Calculated properties

| crystal | case | theory | remark | result |
|---|---|---|---|---|
| interstitial O near the interface of amorphous Al2O3 on amorphous InGaZnO4 | 1.5 Å into the amorphous InGaZnO4 from interface 1, bonded to 1 O at charge +2, bonded to 1 Al + 1 Ga at charge -2, Fermi level at the VBM of amorphous InGaZnO4, against O2 molecules | DFT-HSE06 | one site in one model; includes a wider rearrangement of the stack; not converged with the cell's size; its depth differs with its charge; not checked against measurements | E_f (q = -1) 3.93 eV |
| CH3CH2CH2 adsorbed on Al-terminated Al3Ta(110) | - | rev-vdW-DF2 | this method missed its lab check | formation energy (reference species: CH4(g), H2(g)) 1.55 eV |
| CHCH(O)CHC* on Ir(111) | - | optB88-vdW//rev-vdW-DF2 | the same calculation in rev-vdW-DF2 missed its lab check | E_f [CH4(g)/H2O(g)/H2(g) reference] 4.87 eV |
| BBr2* on Mo(321) | - | r2SCAN+rVV10//rev-vdW-DF2 | the same calculation in rev-vdW-DF2 missed its lab check; some starts fell apart, so it may be short-lived | E_f [HBr(g)/BH3(g)/H2(g) reference] -3.75 eV |
| ring-closed C(C(C)(CH))CCC(CH3)(O)CHCH adsorbed on ruthenium (10-11) | - | rev-vdW-DF2 | this method missed its lab check | E_f [CH4(g)/H2O(g)/H2(g) reference] 9.43 eV |
| N on O's site in amorphous InGaZnO4 (cooled at 270 K/ps) | at an O site originally bonded to Zn at 1.93 Å, In at 2.06 Å, In at 2.13 Å, Fermi level at the conduction band minimum, against ½N2 and ½O2 | DFT-r2SCAN | a learned potential made the glass; not checked against measurements, and a related check on crystals missed; one site in one model | E_f (q = -1) 4.90 eV |
| interstitial O near the interface of amorphous SiO2 on amorphous InGaZnO4 | 1.7 Å into the amorphous InGaZnO4 from interface 2, bonded to 1 O at charge +2, bonded to 1 Ga + 1 In + 1 Zn at charge -2, Fermi level at the VBM of amorphous InGaZnO4, against O2 molecules | DFT-HSE06 | one site in one model; not checked against measurements | E_f (q = +1) -0.05 eV; E_f (q = 0) 0.98 eV |
| CH3CH2CH adsorbed on Si-terminated tetragonal MoSi2(112) | - | optB88-vdW//rev-vdW-DF2 | the same calculation in rev-vdW-DF2 missed its lab check | formation energy (reference species: CH4(g), H2(g)) 1.68 eV |